Q: What does PBEsol give for A15 Mo3Os (space group Pm-3n) (-2.4% biaxial strain in the (001) plane)?
A: The density is 13.56 g/cm³, the mean distance to the nearest neighbour is 2.506 Å, the shortest distance from Os to its first shell of neighbours is 2.698 Å, the longest distance from Os to its first shell of neighbours is 2.789 Å and the strain normal to the (001) plane is 1.860 %.
In experiments on unstrained Mo3Os (Pm-3n), the density is 13.1 g/cm³ (approximate).

Q: What does MACE-MPA-0 (machine-learned potential) give for Co<sub>2</sub>NiSi<sub>6</sub> (space group P-3m1) (+1.2% uniaxial strain along [0001])?
A: The volume is 13.2 Å³/atom.

Q: What does PBE+D3(BJ) give for VWS2Se2 (space group P-6m2) (on the lattice of TaWS2Se2)?
A: The mean distance to the nearest neighbour is 2.460 Å and the mean distance from the V site to its 6 nearest neighbours is 2.483 Å.

Q: What does MACE-MPA-0 (machine-learned potential) give for TaMoN<sub>2</sub> (space group P-3m1)?
A: The shear modulus (Hill average) is 160.9 GPa, the Young's modulus (Hill average) is 422.6 GPa, the elastic constant C11 is 587.2 GPa, the elastic constant C12 is 272.2 GPa, the elastic constant C13 is 244.7 GPa and the elastic constant C33 is 710.9 GPa.

Task: estimate the PET-OMAD-S (machine-learned potential) result for ZrTiSi4 (space group F222) (+2.4% biaxial strain in the (001) plane, other dimensions held).
Answer: energy relative to the unstrained cell 14.44 meV/atom and mean in-plane stress, positive in tension 6.037 GPa

Task: estimate the LDA result for ordered Mg<sub>0.5</sub>Zn<sub>0.5</sub>O (space group P3m1) (remark: without LO-TO splitting).
Answer: highest zone-center phonon frequency 554 cm-1

Task: estimate the PET-OMat-S (machine-learned potential) result for Cr<sub>4</sub>CN<sub>3</sub> (space group Pm-3m) (at 7.5 GPa).
Answer: bulk modulus 250 GPa

Task: estimate the LDA result for a nanosheet of GeSSe (+2.4% uniaxial strain in its plane, at right angles to a shortest lattice vector).
Answer: lowest optical phonon at the zone centre (negative if imaginary) 125.7 cm⁻¹